Compound; Space group; Method; Density ρ [g/cm³]; E_hull (compound itself excluded from the hull) [meV per atom]; Cohesion energy [eV/atom]
VSbO5; C2/c; r²SCAN; 4.16; -35; 5.04
half-Heusler ZrIrAs; F-43m, no. 216; r²SCAN; 10.38; -47; 6.28